Simulation summary

According to r²SCAN+rVV10, a neutral N atom on P's site in clean InP(110) surface (1.47 nm² supercell) (remark: this method missed its lab check) has an E_seg(6→surface), negative = favourable of 0.05 eV, an E_seg(6→2), negative = favourable of -0.18 eV, a segregation energy, 6th atomic layer → 3rd atomic layer (negative = favourable) of 0.09 eV and an energy change on moving the atom from the sixth to the fourth layer of -0.02 eV. According to HSE06-D3(BJ)//r²SCAN+rVV10, a neutral Cd atom on Ga's site in clean GaP(110) (1.25 nm² cell) (remark: r2SCAN+rVV10 missed its lab check; its electronic state is in doubt) has an E_seg(6→surface), negative = favourable of -0.79 eV, an E_seg(6→2), negative = favourable of -0.24 eV, a segregation energy, 6th atomic layer → 3rd atomic layer (negative = favourable) of -0.11 eV and an energy change on moving the atom from the sixth to the fourth layer of -0.03 eV. At the r²SCAN+rVV10 level, a neutral Te atom on P's site in clean GaP(110) (1.25 nm² cell) (remark: this method missed its lab check; may include the trapping of the dopant's carrier) shows an E_seg(6→surface), negative = favourable of -1.43 eV, an E_seg(6→2), negative = favourable of -0.44 eV, a segregation energy, 6th atomic layer → 3rd atomic layer (negative = favourable) of -0.43 eV and an energy change on moving the atom from the sixth to the fourth layer of -0.23 eV.